GaHf2Ni4Zn (No. 164), -0.8% axial strain in the [1-100] direction by GGA-PBEsol => reflectivity R(λ = 589 nm) 47.79 %, RI at 589 nm 2.704, imaginary refractive index (589 nm) 2.645, RI at 193 nm 1.369, imaginary refractive index (193 nm) 2.264
I2Yb (No. 58), [001], [100] shear strain component = +1.8% by HSE06+BSE => reflectivity R(λ = 589 nm) 14.23 %, RI at 589 nm 2.212
Cu2InSc2 (No. 127) by GGA-PBEsol => reflectivity R(λ = 589 nm) 54.08 %, RI at 589 nm 3.045, imaginary refractive index (589 nm) 3.188, RI at 193 nm 1.419, imaginary refractive index (193 nm) 2.061
BiF3 (No. 63) by evGW0@PBEsol (remark: doubtful: the result may owe much to the strain of another method's geometry) => reflectivity R(λ = 589 nm) 7.570 %, RI at 589 nm 1.759, RI at 193 nm 2.070, imaginary refractive index (193 nm) 0.000; vs lab value: BiF3 (phase not stated): refractive index = 1.74 (at 589 nm)
MgSe2Sn (No. 59) by DSH => reflectivity R(λ = 589 nm) 38.64 %, RI at 589 nm 4.149, RI at 193 nm 1.733, imaginary refractive index (193 nm) 1.791
ordered Au2Te0.5Se2.5 (No. 87) by r²SCAN (remark: doubtful) => reflectivity R(λ = 589 nm) 76.98 %, imaginary refractive index (589 nm) 4.913, RI at 193 nm 0.788
InLuSc2Se8Tl4 (No. 12), pressure: 0.5 GPa by GGA-PBEsol => reflectivity R(λ = 589 nm) 39.15 %, RI at 589 nm 4.240, imaginary refractive index (589 nm) 0.642, RI at 193 nm 1.029, imaginary refractive index (193 nm) 2.030
As2S3 (No. 11), in the unit cell of Sb2S3 by HSE06+D3(BJ) => reflectivity R(λ = 589 nm) 54.75 %, RI at 589 nm 4.895, imaginary refractive index (589 nm) 2.919, RI at 193 nm 1.406, imaginary refractive index (193 nm) 1.886; vs lab value: unstrained As2S3 (amorphous, glass): refractive index = 2.6869 (at 560 nm)
PdCu2Zn2 (R-3m), on the lattice of PdAu2Zn2 by GGA-PBEsol => reflectivity R(λ = 589 nm) 64.79 %, RI at 589 nm 1.369, imaginary refractive index (589 nm) 3.153, RI at 193 nm 1.163, imaginary refractive index (193 nm) 1.679
AsF3 (No. 40) by HSEsol (remark: doubtful: the result may owe much to the strain of another method's geometry) => reflectivity R(λ = 589 nm) 4.558 %, RI at 589 nm 1.543, RI at 193 nm 1.882, imaginary refractive index (193 nm) 0.000
O8Si2SnZn3 (No. 12) by HSE06 => reflectivity R(λ = 589 nm) 9.515 %, RI at 589 nm 1.892, imaginary refractive index (589 nm) 0.000, RI at 193 nm 1.887, imaginary refractive index (193 nm) 0.480
AlIn2P3 (No. 63) by GGA-PBEsol => reflectivity R(λ = 589 nm) 50.30 %, RI at 589 nm 5.126, imaginary refractive index (589 nm) 1.931, RI at 193 nm 1.119, imaginary refractive index (193 nm) 2.478
NiTi austenite, pressure: 8 GPa by TPSS => reflectivity R(λ = 589 nm) 32.06 %, RI at 589 nm 2.904, imaginary refractive index (589 nm) 1.363, RI at 193 nm 0.746, imaginary refractive index (193 nm) 2.110
BiAsSb2S3Te3 (Pm), on the lattice of ScBiSb2S3Te3 by r2SCAN+D3(BJ) => reflectivity R(λ = 589 nm) 54.58 %, RI at 589 nm 5.137, imaginary refractive index (589 nm) 2.753, RI at 193 nm 1.040, imaginary refractive index (193 nm) 1.518
rhombohedral perovskite CuLaO3, -2% axial strain in the [0001] direction by GGA-PBEsol => reflectivity R(λ = 589 nm) 42.32 %, RI at 589 nm 1.454, imaginary refractive index (589 nm) 2.015, RI at 193 nm 2.024, imaginary refractive index (193 nm) 0.776
Al2CuInO5 (P3m1), on the lattice of Sc2CuInO5 by rev-vdW-DF2 => reflectivity R(λ = 589 nm) 11.37 %, RI at 589 nm 1.871, imaginary refractive index (589 nm) 0.450, RI at 193 nm 2.006, imaginary refractive index (193 nm) 0.919
Sc3Sn (No. 221) by GGA-PBEsol (remark: doubtful: two programs disagree under PBEsol) => reflectivity R(λ = 589 nm) 53.70 %, imaginary refractive index (589 nm) 3.072, RI at 193 nm 0.815
Mo7W5 (No. 10), (001) biaxial strain, ε∥ = +2%, ε⊥ = 0 by r²SCAN => reflectivity R(λ = 589 nm) 58.08 %, imaginary refractive index (589 nm) 3.635, RI at 193 nm 0.982, imaginary refractive index (193 nm) 3.296
hexagonal Si2W, +2% axial strain in the [0001] direction by r²SCAN => reflectivity R(λ = 589 nm) 56.28 %, RI at 589 nm 6.108, imaginary refractive index (589 nm) 2.315, RI at 193 nm 2.508, imaginary refractive index (193 nm) 3.431; vs lab value: unstrained Si2W (C11b, I4/mmm): refractive index = 1.159 (single crystal, at 193.7 nm, in the basal plane, reflectivity and ellipsometry)
CuNb (No. 123) by LDA => reflectivity R(λ = 589 nm) 56.98 %, RI at 589 nm 2.984, imaginary refractive index (589 nm) 3.445, RI at 193 nm 1.510, imaginary refractive index (193 nm) 2.361, lowest zone-centre optic mode frequency (negative when imaginary) 186.7 cm-1
ordered Ta3Al0.5Ga0.5 (No. 38) by r²SCAN => reflectivity R(λ = 589 nm) 55.75 %, RI at 589 nm 3.578, RI at 193 nm 1.690
AgO6PdPt2 (No. 65) by SOGGA => reflectivity R(λ = 589 nm) 39.28 %, RI at 589 nm 3.552, imaginary refractive index (589 nm) 1.637, RI at 193 nm 1.492, imaginary refractive index (193 nm) 1.456
OZn (No. 156), +2.4% axial strain in the [11-20] direction by mBJ => reflectivity R(λ = 589 nm) 8.448 %, RI at 589 nm 1.819, imaginary refractive index (589 nm) 0.000, RI at 193 nm 1.801, imaginary refractive index (193 nm) 0.243; vs lab value: unstrained OZn (wurtzite, P63mc): refractive index = 2.029 (one of two listed values)
Ca2H2O3 (No. 164) by HSE06+BSE => reflectivity R(λ = 589 nm) 8.768 %, RI at 589 nm 1.841
PdCu (R-3m), at 9 GPa by r2SCAN-L => reflectivity R(λ = 589 nm) 66.08 %, RI at 589 nm 2.137, imaginary refractive index (589 nm) 3.919, RI at 193 nm 1.106, imaginary refractive index (193 nm) 1.646
AlCo2CuGaTi (No. 25), Pmm2 chemical order, 0% hetero-pairs by r²SCAN => reflectivity R(λ = 589 nm) 50.82 %, RI at 589 nm 4.086, imaginary refractive index (589 nm) 2.713, RI at 193 nm 1.590, imaginary refractive index (193 nm) 2.353
Ni2Si2U (No. 129) by GGA-PBEsol => reflectivity R(λ = 589 nm) 53.73 %, RI at 589 nm 2.995, imaginary refractive index (589 nm) 3.151, RI at 193 nm 2.182, imaginary refractive index (193 nm) 2.205, lowest zone-centre optic mode frequency (negative when imaginary) 56.60 cm-1
CdCuSe4Ti (No. 82) by r²SCAN => reflectivity R(λ = 589 nm) 29.73 %, RI at 589 nm 3.267, imaginary refractive index (589 nm) 0.624, RI at 193 nm 1.819, imaginary refractive index (193 nm) 1.416
Cr7Si (No. 200) by GGA-PBEsol => reflectivity R(λ = 589 nm) 65.64 %, RI at 589 nm 4.131, imaginary refractive index (589 nm) 4.666, RI at 193 nm 1.079, imaginary refractive index (193 nm) 2.567
2H-NiO3Sr by r²SCAN (remark: doubtful: two programs disagree under PBEsol) => reflectivity R(λ = 589 nm) 35.06 %, imaginary refractive index (589 nm) 0.270, RI at 193 nm 1.540
SnGe5Se5Te (P2/m), at 3 GPa by r²SCAN => reflectivity R(λ = 589 nm) 74.92 %, RI at 589 nm 4.350, imaginary refractive index (589 nm) 6.384, RI at 193 nm 1.045, imaginary refractive index (193 nm) 1.379
Pt2Co3Rh (Pmm2) by r²SCAN => reflectivity R(λ = 589 nm) 68.47 %, RI at 589 nm 2.688, imaginary refractive index (589 nm) 4.527, RI at 193 nm 1.167, imaginary refractive index (193 nm) 1.699